First-principles data

1. Sr2CaTi2O7 (I4mm), +1.5% biaxial strain in the (100) plane: rigid-ion Morse (force field) energy difference ΔE with respect to the unstrained lattice 4.087 meV/atom, average in-plane stress (tensile positive) 3.346 GPa
2. ordered Ga0.5Al1.5O3 (R3, no. 146), ε_[0001] = +1.5%, uniaxial: PET-OMAD-S (machine-learned potential) energy difference ΔE with respect to the unstrained lattice 2.141 meV/atom, σ (uniaxial, tension positive) 5.272 GPa